Calculated properties

Task: estimate the perturbation theory (r²SCAN) result for CdCu2SiSe4 (I-42m, tetragonal) (temperature: 600, bands: hse06, carriers: electrons, doping: 19).
Answer: clamped-ion permittivity ε∞ used for AMSET transport calculations 8.5

Q: What does r²SCAN+rVV10 give for Ag2HgSnTe2Se2 (C2)?
A: The formation energy from the elements is -0.20 eV/atom.

Q: What does r²SCAN, from the optical spectrum give for Y3IrGa3 (C2/m)?
A: The intraband plasma energy ħω_p is 2.34 eV.

Q: What does r2SCAN meta-GGA give for C49 titanium digermanide?
A: The bulk modulus B is 116 GPa.

Q: What does HSE06, on the structure from r²SCAN+U give for Ti3Cu2O8 (C2/m, monoclinic)?
A: The high-frequency dielectric constant is 5.04.

Task: estimate the r2SCAN meta-GGA result for AlV2B6 (P6/mmm, hexagonal).
Answer: ⟨ε2^inter⟩ (λ = 800–2500 nm) 33.0, average C_abs/V of a small sphere in water (λ = 700–1350 nm) 4.0 μm² per μm³ and average C_abs/V of a small sphere in water (λ = 400–700 nm) 14.9 μm² per μm³

Q: What does HSE06, on the structure from r²SCAN+U give for iron antimonate (Cmmm, orthorhombic)?
A: The high-frequency dielectric constant is 4.66.

Q: What does r²SCAN+U+rVV10 give for Co3Li2O6 (Cc, monoclinic)?
A: The bulk modulus B is 128 GPa.

Task: estimate the r2SCAN meta-GGA result for the (001) surface plane of Sc5SiSe4 (I4/m, tetragonal).
Answer: work function φ 3.12 eV

Q: What does r2SCAN meta-GGA give for AlB2-type TiB2 (P6/mmm)?
A: The electrical resistivity of a square nanowire 8 nm wide at 300 K (r2SCAN, with any SOC correction) is 30.1 μΩ-cm, the τ_Drude (300 K, r2SCAN, SOC-corrected where applicable) is 51.6 fs, the r2SCAN Ziman electron-phonon resistivity at 77 K, SOC-corrected where applicable is 0.18 μΩ-cm, the r2SCAN plasma energy including any spin-orbit correction is 3.76 eV, the d ln ρe-ph/dT at T = 300 K (r2SCAN, SOC-corrected where applicable) is 0.551 % per K and the electrical resistivity anisotropy ratio (max/min) is 1.28.

Task: estimate the r²SCAN+U+rVV10 result for CaO3 (Aea2, orthorhombic).
Answer: volumetric mass density 3.08 g/cm^3 and ΔE vs. competing phases 53 meV per atom

Task: estimate the r2SCAN meta-GGA result for Mn2Cu3Ca4O4S4 (Ibam, orthorhombic).
Answer: volumetric mass density 4.29 g/cm^3, ΔE vs. competing phases 42 meV per atom, cohesive energy (E_coh) 4.81 eV/atom and DOS at EF 0.05 per eV per atom

Q: What does r²SCAN+rVV10 give for Be2BaP2 (I4/mmm, tetragonal)?
A: The volumetric mass density is 4.02 g/cm^3, the ΔE vs. competing phases is -175 meV per atom and the cohesive energy (E_coh) is 4.30 eV/atom.

Task: estimate the r2SCAN meta-GGA result for the (110) surface plane of Pd6HfLa (Fm-3m, cubic).
Answer: work function φ 3.60 eV

Task: estimate the r2SCAN meta-GGA result for CuTi5Sb3 (P6_3/mcm, hexagonal).
Answer: formation energy from the elements -0.55 eV/atom

Q: What does r2SCAN meta-GGA give for the (10-11) surface plane of Pt6Ho2B (R-3m, rhombohedral)?
A: The work function φ is 4.54 eV.

Task: estimate the HSE06 hybrid DFT result for SrCrO4 (P21/c).
Answer: calculated VBM–CBM gap 4.28 eV
In the lab, SrCrO4 (P21/c) shows a band gap of 2.44 eV.

Q: What does r²SCAN+rVV10 give for ZnNd4Te3 (Cmmm, orthorhombic)?
A: The volumetric mass density is 6.91 g/cm^3, the ΔE vs. competing phases is 20 meV per atom and the DOS at EF is 0.38 per eV per atom.

Task: estimate the r2SCAN meta-GGA result for HfLiNaO3 (C2/c, monoclinic).
Answer: highest zone-centre vibrational wavenumber excluding the longitudinal-optical (LO) shift 714 cm⁻¹, dS/dΩ of the strongest Raman line within 120–400 cm⁻¹ 17.2 10⁻⁹ per cm and steradian, peak area of the strongest Raman mode in the 120–400 cm⁻¹ region normalized to the area of the entire spectrum 12 % and total Raman efficiency S_tot in the 120–400 cm⁻¹ window without LO lines 56.6 10⁻⁹ per cm and steradian

Q: What does r2SCAN meta-GGA give for Cu3VTe3Se (R3m)?
A: The formation energy from the elements is -0.37 eV/atom.

Q: What does r2SCAN meta-GGA give for LaCu2Ga2 (I4/mmm) (spin-orbit: if heavy)?
A: The logarithmic average phonon frequency ω_log in r2SCAN, including any spin-orbit correction is 7.8 meV, the clean-limit London penetration depth is 49 nm, the coherence length ξ of the defect-free superconductor from r2SCAN, with any correction for spin-orbit interaction is 165 nm, the r2SCAN Fermi-surface spread of the superconducting gap Δk, including any spin-orbit correction is 29 % and the electron–phonon coupling constant times mean square phonon energy (r2SCAN, including any spin–orbit correction) is 112 meV².

Task: estimate the Boltzmann equation in r²SCAN result for post-titanite CaGe2O5.
Answer: off-diagonal share of the lattice thermal conductivity at 300 K from r2SCAN Boltzmann transport 5.78 %, κL anisotropy (max/min) at 300 K from the r²SCAN phonon BTE 1.55, 300 K lattice thermal conductivity (LTC) in the lowest-κ direction from r2SCAN Boltzmann transport calculations 7.74 W/(m K), mode-averaged phonon linewidth normalized by frequency at 300 K with the r2SCAN meta-GGA 1.3 % and mean phonon thermal conductivity at 300 K calculated with the r2SCAN functional 10.42 W/(m K)

Q: What does r²SCAN+D4 give for Sb4Te3S3 (R3m)?
A: The volumetric mass density is 5.60 g/cm^3 and the ΔE vs. competing phases is 30 meV per atom.

Q: What does r2SCAN meta-GGA give for CoSc (Pm-3m, cubic)?
A: The volumetric mass density is 5.58 g/cm^3, the ΔE vs. competing phases is -78 meV per atom, the cohesive energy (E_coh) is 4.67 eV/atom and the DOS at EF is 0.29 per eV per atom.

Task: estimate the Boltzmann equation in the hybrid HSE06 result for Sc2MoO6 (P42/mnm).
Answer: wave-like tunneling fraction of κL at 300 K from the Boltzmann transport equation with HSE06 17.52 %, κL anisotropy (max/min) at 300 K from the HSE06 phonon BTE 1.01, HSE06 Boltzmann-transport lattice thermal conductivity κl along the poorest-conducting direction at 300 K 5.05 W/(m K), avg. phonon linewidth/frequency (300 K, BTE, HSE06) 5.50 % and HSE06 lattice thermal conductivity κ_lat at 300 K, averaged over x, y and z 5.07 W/(m K)

Task: estimate the r2SCAN meta-GGA result for orthorhombic CaHfO3 (Pnma) (carriers: electrons, per-atom: 0.05).
Answer: r2SCAN superconducting transition temperature at a doping of 0.05 electrons per atom 3.7 K, r2SCAN superconducting transition temperature from anisotropic theory with 0.05 added electrons per atom 4.1 K, r2SCAN λep at 0.05 e⁻/atom doping 0.55 and logarithmic moment ω_log of the r2SCAN Eliashberg spectral function at a doping level of 0.05 e⁻/atom 21.4 meV

Task: estimate the HSE06 hybrid DFT result for KAlSiO4 (P31c).
Answer: high-frequency dielectric constant 2.30, lowest optical phonon frequency at Γ 23 cm⁻¹ and maximum zone-center phonon frequency with LO-TO splitting 1130 cm⁻¹

Q: What does r²SCAN+U+rVV10 give for the (10-10) surface plane of Mn3Ni2O8 (P6_3mc, hexagonal)?
A: The specific surface energy is 1.55 J/m^2.

Q: What does DFT (PBEsol) give for the (021) surface plane of CuRh2Pr2 (Cmce, orthorhombic)?
A: The specific surface energy is 1.30 J/m^2.

Task: estimate the r²SCAN+rVV10 with the gap of HSE06, with independent particles result for CrO(PO4) (Pnma).
Answer: k_film(365 nm) 0.04 and film refractive index at 365 nm 2.30

Task: estimate the r²SCAN+DMFT at 600 K with J = 1.2 eV, no U on the anions and a fixed double counting result for hexagonal manganese arsenide (j: 1.2, double counting: fixed, bands: r2scan, kelvin: 600, wavelength: 5000).
Answer: paramagnetic gap from the DMFT optics calculation 0.0 eV, DMFT reflectance at 5000 nm 82 %, DMFT absorption coefficient at 5000 nm 25.5 per μm, ∫σ_DMFT(ω)dω/∫σ_band(ω)dω for ħω below 0.5 eV 78 %, DMFT solar absorptance of a flat metal surface 41.3 % and DMFT-calculated visible light transmission (VLT) through a 10 nm metal layer 23 %
Experiment gives MnAs (P63/mmc) a band gap of 0 eV (metallic, no gap).

Q: What does r2SCAN meta-GGA give for the (10-11) surface plane of Ni3Gd (R-3m, rhombohedral)?
A: The specific surface energy is 1.78 J/m^2.